First-principles data

Formula; Symmetry; Case; Method; Remark; Result
4H-SiC with a nitrided SiO2 dielectric on its polar faces; -; "Si atom (bonded to 1 H at 1.47 Å, 2 O at 1.63 to 1.64 Å and 1 N at 1.72 Å; bonded to the added H; 1.8 Å into the amorphous SiO2 from the interface at the Si face (0001) of 4H-SiC) at an O vacancy with added H (charge -1; 1.6 Å into the amorphous SiO2 from the interface at the Si face (0001) of 4H-SiC) in a stack"; HSE06 ΔSCF; "atoms' shifts narrowly missed their lab check; one small model of the interface; a lower structure may be missing; the frozen core made Si's shifts 12% too large in test molecules; includes this model's interface dipole"; core-level Si 2p binding-energy shift (relative to the mean line inside the 4H-SiC without the defect) 0.75 eV
Si(001)–Si3N4 interface; -; "Si atom (bonded to 4 Si at 2.35 to 2.42 Å; 2.3 Å from the defect's centre; 7.8 Å into the Si from the other interface) at a Si vacancy (charge -1; spin moment 1 μB; 9.3 Å into the Si from the interface) in a stack"; PBEsol ΔSCF on HSE06 geometries; "atoms' shifts narrowly missed their lab check; one small model of the interface; the mean of any spin-split line; the frozen core made Si's shifts 12% too large in test molecules"; core-level Si 2p binding-energy shift (relative to the mean line inside the Si without the defect) -0.32 eV
m-HfO2(001) on a-SiO2; -; "Si atom (bonded to 4 O at 1.62 to 1.67 Å; 5.1 Å from the defect's centre; 0.6 Å into the amorphous SiO2 from the interface) at interstitial H (charge +1; 0.6 Å into the amorphous SiO2 from the interface) in a stack"; HSE06 ΔSCF; "atoms' shifts narrowly missed their lab check; one small model of the interface; the frozen core made Si's shifts 12% too large in test molecules"; core-level Si 2p binding-energy shift (relative to the mean line inside the amorphous SiO2 without the defect) 0.18 eV
Si(001)–Si2N2O interface; -; "Si atom (bonded to 3 O at 1.63 to 1.66 Å and 1 Si at 2.47 Å; 1.4 Å from the defect's centre; 1.3 Å into the amorphous Si2N2O from the interface) at an O vacancy (charge 0; 0.1 Å into the Si from the interface) in a stack"; HSE06 ΔSCF; "atoms' shifts narrowly missed their lab check; one small model of the interface; the frozen core made Si's shifts 12% too large in test molecules"; core-level Si 2p binding-energy shift (relative to the same atom without the defect) -0.80 eV
SiO2/Si3N4 stack; -; "Si atom (bonded to 3 O at 1.63 to 1.65 Å and 1 N at 1.71 Å; 0.0 Å from the defect's centre; 1.0 Å into the amorphous Si3N4 from the interface) at a regular Si atom (as a self-trapping site) (charge -2; 1.0 Å into the amorphous Si3N4 from the interface) in a stack"; PBEsol ΔSCF on HSE06 geometries; "atoms' shifts narrowly missed their lab check; one small model of the interface; a lower structure may be missing; the frozen core made Si's shifts 12% too large in test molecules"; "core-level Si 2p binding-energy shift (relative to the mean line inside the amorphous Si3N4 without the defect) -0.44 eV; initial-state part of the Si 2p shift (relative to the mean line inside the amorphous Si3N4 without the defect) -0.90 eV; final-state (screening) part of the Si 2p shift (relative to the mean line inside the amorphous Si3N4 without the defect) 0.46 eV"
4H-SiC; P63mc; vanadium (V, which isn't a vacancy) on Si's site next to interstitial H, 4H polytype, charge +2, on the Si site with 4 C at 1.88 to 1.89 Å, atom: Si with 4 C at 1.84 to 1.97 Å and 1 V at 2.52 Å, 2.5 Å from the defect; PBEsol ΔSCF on r2SCAN geometries; "such values missed their lab check; the frozen core may make Si's shifts 10 to 20% too large"; "core-level Si 2p binding-energy shift (relative to the same site in the perfect crystal) 1.10 eV; core-level Si 2p binding-energy shift (relative to the mean over Si's sites in the perfect crystal) 1.12 eV"
Si(001)–SiO2 interface; -; "Si atom (bonded to 1 O at 1.69 Å and 3 Si at 2.35 to 2.36 Å; 1.7 Å from the defect's centre; 0.7 Å into the Si from the interface) at a regular Si-Si bond with added F (charge -1; 0.3 Å into the amorphous SiO2 from the interface) in a stack"; PBEsol ΔSCF on HSE06 geometries; "atoms' shifts narrowly missed their lab check; one small model of the interface; the passivant doesn't stay bonded at the defect; the frozen core made Si's shifts 12% too large in test molecules"; "core-level Si 2p binding-energy shift (relative to the same atom without the defect) -0.36 eV; initial-state part of the Si 2p shift (relative to the same atom without the defect) -0.36 eV; final-state (screening) part of the Si 2p shift (relative to the same atom without the defect) 0.00 eV"
Si3N4 on the polar faces of GaN; -; "Si atom (bonded to 3 N at 1.73 to 1.77 Å and 1 Si at 2.38 Å; 1.4 Å from the defect's centre; 5.7 Å into the amorphous Si3N4 from the interface at the N face (000-1) of GaN) at an N vacancy (charge +1; 5.3 Å into the amorphous Si3N4 from the interface at the N face (000-1) of GaN) in a stack"; HSE06 ΔSCF; "atoms' shifts narrowly missed their lab check; one small model of the interface; includes a wider rearrangement of the stack; atoms move off their sites; a bond of the stack has broken; the frozen core made Si's shifts 12% too large in test molecules"; core-level Si 2p binding-energy shift (relative to the same atom without the defect) -0.33 eV
amorphous SiO2 capped with amorphous Al2O3; -; "Si atom (bonded to 4 O at 1.60 to 1.62 Å; 3.4 Å from the defect's centre; 4.1 Å into the amorphous SiO2 from the interface) at interstitial H (charge +1; 3.3 Å into the amorphous SiO2 from the interface) in a stack"; PBEsol ΔSCF on HSE06 geometries; "atoms' shifts narrowly missed their lab check; one small model of the interface; the frozen core made Si's shifts 12% too large in test molecules"; "core-level Si 2p binding-energy shift (relative to the mean line inside the amorphous SiO2 without the defect) 0.74 eV; initial-state part of the Si 2p shift (relative to the mean line inside the amorphous SiO2 without the defect) 0.79 eV; final-state (screening) part of the Si 2p shift (relative to the mean line inside the amorphous SiO2 without the defect) -0.05 eV"
Si(001)–Si4O5N2 interface; -; "Si atom (bonded to 2 O at 1.63 Å and 2 Si at 2.32 to 2.36 Å; bonded to the added O; 1.1 Å into the Si from the interface) at a regular Si-Si bond with added O (charge 0; 0.9 Å into the Si from the interface) in a stack"; r2SCAN ΔSCF on HSE06 geometries; "atoms' shifts narrowly missed their lab check; one small model of the interface; the frozen core made Si's shifts 12% too large in test molecules"; core-level Si 2p binding-energy shift (relative to the same atom without the defect) 0.61 eV
zinc-blende GaAs; F-43m; Si on As's site next to Si on Ga's site, charge 0, atom: Si with 1 Si at 2.34 Å and 3 As at 2.40 to 2.41 Å, part of the defect; PBEsol ΔSCF on r2SCAN geometries; "such values missed their lab check; one k-point can split like atoms by about 0.3 eV; the frozen core may make Si's shifts 10 to 20% too large; less sure, as charge may have moved towards the hole"; core-level Si 2p binding-energy shift (relative to Si on Ga's site at charge +1) -0.60 eV
cubic gallium phosphide; -; silicon-for-phosphorus substitution, charge -1, atom: Si with 4 Ga at 2.35 Å, part of the defect; PBEsol ΔSCF on r2SCAN geometries; "such values missed their lab check; one k-point can split like atoms by about 0.3 eV; the frozen core may make Si's shifts 10 to 20% too large"; core-level Si 2p binding-energy shift (relative to Si on Ga's site at charge +1) -3.21 eV